tetragonal AlCu3Pt4 (I4/mmm); LDA; DOS within ~0.2 eV of EF: 0.385 states/eV per atom
tetragonal Bi4Hf5 (I4/m), +1.6% equibiaxial strain in (001), other strain components zero; MS0; DOS within ~0.2 eV of EF: 0.937 states/eV per atom
Co7Nb6 μ phase; PBEsol+DMFT; largest long-lived d-shell local moment in the paramagnetic state: 0.457 μB; largest instantaneous d-shell magnetic moment: 1.760 μB; quasiparticle mass enhancement factor m*/mb: 1.387
NiCo4 (I4/mmm); PET-OMat-S (machine-learned potential); frequency of the lowest Γ-point optical mode (negative values denote imaginary frequencies): 130.3 cm-1